With RPBE-D3//r2SCAN+rVV10, we obtain for trimethyl(pyrrolidino)silane adsorbed on dried amorphous SiO2, with strained, exposed Si and 1.4 free OH per nm² (molecular adsorption, coverage 0.69 nm⁻²) (remark: the same calculation in r2SCAN+rVV10 missed its lab check; one small patch, and a learned potential made the glass; the surface is metastable, as it has a lower form) a binding energy to the surface (negative if bound) of -1.73 eV.